a-InGaZnO₄ at a low density of 5.53 g/cm³, 12 O atoms (those within 4 Å of the defect) at an O vacancy (charge 0; the missing O was bonded to 3 In; nearest metals In at 1.8 Å, In at 2.3 Å, In at 2.3 Å, Ga at 3.6 Å and Zn at 3.6 Å) by r2SCAN meta-GGA (remark: not checked against measurements; a learned potential made the glass) → average initial-state O 1s core-level binding energy shift relative to the same atoms in the defect-free structure 0.10 eV